First-principles data

At the r2SCAN level, an O atom (bonded to 1 In, 1 Ga and 2 Zn; 3.89 Å from the defect) at an O vacancy (charge +2; the missing O was bonded to 1 In, 1 Ga and 1 Zn; nearest metals Zn at 2.1 Å, Ga at 2.7 Å, In at 2.9 Å, Zn at 3.4 Å and Ga at 3.5 Å) in amorphous indium gallium zinc oxide with an atomic ratio of In:Ga:Zn = 1:2:1 (remark: such values missed their lab check; a learned potential made the glass; includes a lasting rearrangement of the glass) shows a ¹⁷O NMR quadrupolar coupling parameter C_Q of 3.04 MHz and a quadrupolar asymmetry of 0.15.
According to HSE06 on r2SCAN geometries, an O atom (bonded to 2 In and 1 Zn; 3.24 Å from the defect) at interstitial H (charge -1; as H on metal; nearest metals Zn at 1.6 Å, In at 2.1 Å, Ga at 2.3 Å, Ga at 2.9 Å and Ga at 3.0 Å) in melt-quenched amorphous InGaZnO4 (quench rate 270 K/ps) (remark: such values missed their lab check; a learned potential made the glass; usually not the lowest form at this charge) has a ¹⁷O NMR quadrupolar coupling parameter C_Q of 4.70 MHz.
At the HSE06 on r2SCAN geometries level, an O atom (bonded to 2 Ga and 1 Zn at 1.85 to 2.02 Å) in amorphous In-Ga-Zn oxide (In:Ga:Zn = 2:2:1) (defect-free, quenched sample 4) (remark: such values missed their lab check; a learned potential made the glass) shows a ¹⁷O NMR quadrupolar coupling parameter C_Q of 4.20 MHz.
According to HSE06 on r2SCAN geometries, an O atom (bonded to 3 In; 3.13 Å from the defect) at an O vacancy holding one H (charge +1; as H on metal; the missing O was bonded to 3 In and 1 Ga; nearest metals Ga at 1.7 Å, In at 2.3 Å, In at 2.6 Å, In at 2.7 Å and In at 3.3 Å) in amorphous In-Ga-Zn oxide (In:Ga:Zn = 3:1:1) (remark: such values missed their lab check; a learned potential made the glass) has a ¹⁷O NMR quadrupolar coupling parameter C_Q of 4.95 MHz.